Compound & Space group & System & Theory & Remark & Result \\
\hline
HfSnO4 & Pmmm & neutral Hf vacancy (site 2 of 2), 24-atom cell & r2SCAN-L & - & total spin magnetic moment of the cell 4 μB; largest single-site spin moment (m_max) 0.725 μB \\
In₃AlN₃As & No. 156 & neutral As-on-In antisite (site 2 of 3), 32-site supercell & LDA & - & electronic DOS in a window of about ±0.4 eV centered on the Fermi energy 0.090 states/eV per atom \\
Co₃GaAl₂ & No. 123 & Hg-for-Ga substitution, 1/4 substitution & HSE06 & - & substitution energy E_sub 2.4 eV \\
T′-La2CuO4 & I4/mmm & Pb substituting for Cu, 1 in 5 & vdW-DF3-opt2 & - & electronic DOS in a window of about ±0.4 eV centered on the Fermi energy 0.108 states/eV per atom \\
Ga₂SiTe & No. 122 & - & HSE06 & - & calculated largest gap near E_F 1.456 eV; calculated energy of the lowest unoccupied state relative to the highest occupied state 1.456 eV \\
HfFe4Pd & F-43m & neutral Hf-on-Fe antisite, 24-atom cell & PBEsol & - & electronic DOS in a window of about ±0.4 eV centered on the Fermi energy 1.021 states/eV per atom; spin polarisation near the Fermi level -21.42 %; total spin magnetic moment of the cell 26.87 μB; largest single-site spin moment (m_max) 1.952 μB \\
Mg₂Pd₂Ga₃ & No. 12 & (001) face, slab thickness = 18.6 Å & r2SCAN+SOC & - & surface energy 1.3 J m⁻² \\
cadmium cyanamide & No. 166 & Pt-for-Cd substitution, 1/16 substitution & r2SCAN+rVV10 & - & calculated largest gap near E_F 1.241 eV; calculated energy of the lowest unoccupied state relative to the highest occupied state 1.241 eV \\
Ag₂HgBr₂I₂ & No. 3 & neutral Br vacancy, 28-site supercell & PBEsol & doubtful: the moment doesn't fit the electron count, so bands are partly filled on this k-mesh & total spin magnetic moment of the cell 0.739 μB; largest single-site spin moment (m_max) 0.157 μB \\
HfTi₄S₄Se₆ & No. 156 & Sb-for-Ti substitution (site 2 of 4), 25% Sb substitution & rVV10 & - & electronic DOS in a window of about ±0.4 eV centered on the Fermi energy 0.437 states/eV per atom \\
Ag₃Ga₂ & - & (0001) surface slab, approx. thickness 11 Å, Sn instead of the outermost Ga & PBEsol & doubtful: the cells may differ in a second way, such as a distortion that only some of them made, so their differences needn't come from the stated change & E_vac − E_F 4.3 eV \\
Zr₂Ir & No. 140 & (101) face, slab thickness = 8.5 Å & r²SCAN & - & mean nearest-neighbour (NN) spacing 2.664 Å; height difference between the highest and lowest nuclei in the film 7.018 Å; closest atom–atom distance 2.634 Å \\